Crystal & Space group & Case & Functional & Remark & Result \\
\hline
monoclinic HfO2 & P21/c & interstitial Rh, net spin 1 μB at charge +2 and 0 μB at charge +1 & DFT-r2SCAN & such energies were too low in their lab check & vertical emission energy if radiative (electron capture at charge +2) 2.13 eV; vertical photoionization energy (electron release from charge +1) 3.91 eV \\
4H-SiC & - & complex formed by a C monovacancy and a substitutional B impurity at the Si site, on the hexagonal site of C and the quasi-cubic site of Si, net spin 1 μB at charge 0 and 0 μB at charge -1 & DFT-HSE06 & such energies were too low in their lab check & vertical emission energy if radiative (electron capture at charge 0) 0.10 eV; vertical photoionization energy (electron release from charge -1) 0.98 eV; vertical emission energy if radiative (hole capture at charge -1) 2.16 eV; vertical photoionization energy (hole release from charge 0) 3.04 eV \\
alpha-quartz SiO$_{2}$ & P3$_{2}$21 & substitutional P impurity at the O site, net spin 2 μB at charge +1 and 1 μB at charge 0 & DD-r²SCAN & the spin is unsure; such values missed their lab check & vertical emission energy if radiative (electron capture at charge +1) 5.24 eV; vertical photoionization energy (electron release from charge 0) 7.90 eV; vertical emission energy if radiative (hole capture at charge 0) 2.68 eV; vertical photoionization energy (hole release from charge +1) 5.34 eV \\
hexagonal GaN & - & Ti interstitial defect, net spin 0 μB at charge +4 and 1 μB at charge +3 & DFT-HSE06 & an unsure charge correction; such energies were too low in their lab check & vertical emission energy if radiative (electron capture at charge +4) 1.76 eV; vertical photoionization energy (electron release from charge +3) 3.19 eV; vertical photoionization energy (hole release from charge +4) 1.45 eV \\
Ge-I & - & substitutional Cr, net spin 3 μB at charge -1 and 4 μB at charge -2 & HISS & this level is far from its measurements; such values missed their lab check & vertical emission energy if radiative (electron capture at charge -1) 0.14 eV; vertical photoionization energy (electron release from charge -2) 0.35 eV; vertical emission energy if radiative (hole capture at charge -2) 0.71 eV; vertical photoionization energy (hole release from charge -1) 0.93 eV \\
Si-I & - & complex formed by a H interstitial defect and substitutional C, net spin 1 μB at charge 0 and 0 μB at charge -1 & DFT-r2SCAN & one charge would lose its carrier to a band; such energies were too low in their lab check & vertical emission energy if radiative (hole capture at charge -1) 0.75 eV \\
InGaZnO$_{4}$ & P2/m & Ga self-interstitial, with its cations ordered, net spin 1 μB at charge +2 and 0 μB at charge +1, in a metastable form at charge +2 & DD-r²SCAN & one charge is never the lowest (negative U); the same atoms are lower as another defect; such values missed their lab check & vertical emission energy if radiative (electron capture at charge +2) 0.14 eV; vertical photoionization energy (electron release from charge +1) 1.87 eV; vertical emission energy if radiative (hole capture at charge +1) 2.21 eV; vertical photoionization energy (hole release from charge +2) 3.94 eV \\
wurtzite ZnO & - & complex formed by an O monovacancy and an O monovacancy, net spin 1 μB at charge +3 and 0 μB at charge +2 & HISS & one charge is never the lowest (negative U); the pair isn't bound at some charges; such values missed their lab check & vertical emission energy if radiative (electron capture at charge +3) 1.22 eV; vertical photoionization energy (hole release from charge +3) 2.24 eV \\
bixbyite In2O3 & Ia-3 & Be on In's site, on the In site with 6 O neighbours at a mean 2.19 Å, net spin 2 μB at charge +1 and 1 μB at charge 0 & DFT-r2SCAN & the same atoms are lower as another defect; such energies were too low in their lab check & vertical emission energy if radiative (electron capture at charge +1) 0.76 eV \\
beta-Si$_{3}$N$_{4}$ & - & substitutional Sb impurity at the N site, on the N site with 3 Si neighbours at a mean 1.74 Å, net spin 0 μB at charge +4 and 1 μB at charge +3 & DD-r²SCAN & it has rearranged away from the named sites; an unsure charge correction; such values missed their lab check & vertical emission energy if radiative (electron capture at charge +4) 5.57 eV; vertical photoionization energy (hole release from charge +4) 1.38 eV \\
HfZrO4 & Pc & interstitial H, net spin 1 μB at charge 0 and 0 μB at charge -1 & DFT-r2SCAN & one charge is never the lowest (negative U); the host also self-traps holes; such energies were too low in their lab check & vertical emission energy if radiative (hole capture at charge -1) 0.18 eV \\
monoclinic Ga$_{2}$O$_{3}$ & - & complex formed by a H interstitial defect and an O monovacancy, on the O site with 4 Ga neighbours at a mean 2.01 Å, net spin 0 μB at charge +3 and 1 μB at charge +2, in a metastable form at charge +2 & DD-r²SCAN & one charge is never the lowest (negative U); the pair isn't bound at some charges; the host also self-traps holes; such values missed their lab check & vertical emission energy if radiative (hole capture at charge +2) 3.06 eV \\
rock-salt MgO & - & substitutional P impurity at the O site, net spin 1 μB at charge 0 and 0 μB at charge -1 & DFT-HSE06 & such energies were too low in their lab check & vertical emission energy if radiative (electron capture at charge 0) 2.31 eV; vertical photoionization energy (electron release from charge -1) 4.46 eV; vertical emission energy if radiative (hole capture at charge -1) 2.08 eV; vertical photoionization energy (hole release from charge 0) 4.23 eV \\
monoclinic ZrO$_{2}$ & P2$_{1}$/c & substitutional Si impurity at the Zr site, net spin 1 μB at charge -1 and 0 μB at charge -2 & DFT-r2SCAN & a lower electronic state was found; one charge would lose its carrier to a band; the host also self-traps holes; such energies were too low in their lab check & vertical emission energy if radiative (hole capture at charge -2) 3.23 eV \\
α-Al$_{2}$O$_{3}$ & - & substitutional S impurity at the O site, net spin 0 μB at charge +4 and 1 μB at charge +3 & DFT-r2SCAN & it has rearranged away from the named sites; one charge is never the lowest (negative U); an unsure charge correction; such energies were too low in their lab check & vertical emission energy if radiative (electron capture at charge +4) 2.26 eV; vertical photoionization energy (electron release from charge +3) 7.15 eV; vertical photoionization energy (hole release from charge +4) 4.89 eV \\
zinc-blende GaAs & - & substitutional Cr impurity at the Ga site, net spin 3 μB at charge 0 and 4 μB at charge -1 & DFT-r2SCAN & such energies were too low in their lab check & vertical emission energy if radiative (electron capture at charge 0) 0.17 eV; vertical photoionization energy (electron release from charge -1) 0.40 eV; vertical emission energy if radiative (hole capture at charge -1) 0.56 eV; vertical photoionization energy (hole release from charge 0) 0.79 eV \\